- P in R-3m, -1.2% uniaxial strain along [0001]: HSE06+D3 mean ε_trans 0.245 %
- Te₂Se in P6₃mc, #186, +1.5% [0001] uniaxial strain: HSE06+D3 mean ε_trans -0.149 %
- 1T-HfS₂, -1% [0001] uniaxial strain: HSE06+D3 mean ε_trans 0.028 %
- GdVO4 in I41/amd, -2.4% uniaxial strain along [001]: DFT (PBEsol) mean ε_trans 0.727 %
- 1T-SiTe₂, +1.2% [1-100] uniaxial strain: r2SCAN+D3(BJ) mean ε_trans -0.425 %
- SnGeO3 in R-3, +2% uniaxial strain along [11-20]: r2SCAN+rVV10 mean ε_trans -0.611 %
- GaAl₂P₃ in P3m1, #156, +1.6% [0001] uniaxial strain: DFT (r2SCAN) mean ε_trans -0.300 %
- Y₃ScO₆ in R-3, #148, +3% [0001] uniaxial strain: hybrid DFT (HSE06) mean ε_trans -0.935 %